The (010) surface of Hg2SeTe (Pmn21) (9.0 Å film) was studied in PBEsol+D3 (remark: doubtful: it includes the strain energy of another functional's geometry), where its surface energy γ equals 0.34 J/m².
pyrite-type RuO2 was studied in OFR2, where its electronic DOS in a window of about ±0.4 eV centered on the Fermi energy equals 0.537 states/eV per atom.
Within DFT-HSE06, a (110)-oriented film of AlCr4 (approximately 9 Å thick, {310} in cubic notation, with molybdenum replacing the outermost chromium) is found to have an electronic DOS in a window of about ±0.2 eV centered on the Fermi energy of 0.483 states/eV per atom.
Within DFT-PBEsol, NbB2 (#164) is found to have an electronic DOS in a window of about ±0.4 eV centered on the Fermi energy of 0.338 states/eV per atom.
Within DFT-r2SCAN, V_Se^× (next to 2 Pd and 1 Sn) in SnPd2Te3Se3 (#8) (relative to the pure elements, supercell of 27 atoms) (remark: doubtful: it includes the strain energy of another functional's geometry) is found to have a ΔEf of 0.87 eV.
A (100)-oriented film of CrNa3O4 (slab thickness of about 10 Å, indexed in the ordered cell, O atoms nearest the surface replaced with S) was studied in MS-B86bl, where its ionisation energy equals 4.52 eV.
Within DFT-HSE06, La2Mg6Ge3 (#189) is found to have an electronic DOS in a window of about ±0.4 eV centered on the Fermi energy of 0.148 states/eV per atom.
Within DFT-PBEsol, V_Al^× (next to 2 Al, 2 As and 4 P) in Al2PAs (#12) (relative to the pure elements, supercell of 32 atoms) (remark: doubtful) is found to have a ΔEf of 1.74 eV.
Pd2RuHf3 (1 1 0) (#123) (thickness t = 4.5 Å) was studied in DFT (LDA), where its electronic DOS in a window of about ±0.2 eV centered on the Fermi energy equals 0.750 states/eV per atom.
Si_Al in AlPt3 (#221) (1 of 8 replaced) was studied in DFT-r2SCAN, where its energy of substitution equals 1.41 eV.
Within optB86b-vdW, anticotunnite Mg2Si (0 0 1) (thickness t = 4.0 Å) (remark: doubtful: it includes the strain energy of another functional's geometry) is found to have a surface energy γ of 0.83 J/m².
W_Mo (site 2 of 4) in Mo7V (#123) (1 of 28 replaced) was studied in BEEF-vdW, where its electronic DOS in a window of about ±0.4 eV centered on the Fermi energy equals 0.572 states/eV per atom.
Bi_Ti (3-fold site) in Mo2Ti2S7Te (#156) (1 of 8 replaced) was studied in HSE06+D3(BJ) (remark: doubtful), where its total magnetization of the cell equals 1.411 μ_B.
PtNiSc2Se7 (#74) was studied in mBEEF (remark: doubtful: it includes the strain energy of another functional's geometry), where its ΔH_mix relative to Sc2Ni2Se7 (Fd-3m) and Sc2Pt2Se7 (Fd-3m) equals 4.653 meV per atom.
NaO3Cl (0 0 1) (#198) (thickness t = 9.9 Å) was studied in r²SCAN+D3(BJ), where its ionisation energy equals 6.99 eV.
NiCs2P2S6 (#14) was studied in PBEsol+DMFT, where its highest long-lived on-site d-electron moment in the paramagnetic (PM) phase equals 1.817 μ_B and its instantaneous d-shell moment (maximum over sites) equals 1.878 μ_B.